First-principles data

- Mn2Pd3 [I4/mmm]: r2SCAN Mn–Pd nearest-neighbor distance 2.65 Å
- Sr2Au6Zn3 [R-3c]: r2SCAN principal component of the electric field gradient at the strontium site 2.47 ×10²¹ V/m², EFG asymmetry parameter η at the Sr site 0.00, magnitude of CQ(Sr) 18.2 MHz, highest zero-field quadrupole resonance frequency of the Sr nuclei 3.03 MHz, principal component of the electric field gradient at the zinc site -3.92 ×10²¹ V/m², EFG asymmetry parameter η at the Zn site 0.88
- cesium hydroxide (CsOH) [P21/m]: r²SCAN+rVV10 electron mass 4° off the ab-plane normal 0.37 m_0, me* at 4° from a 0.40 m_0, electron mass parallel to the b-axis 0.41 m_0
- La2IrSi3 [Fmmm]: r2SCAN Ir–Si nearest-neighbor distance 2.38 Å, La–Ir nearest-neighbor distance 3.22 Å, La–Si nearest-neighbor distance 3.24 Å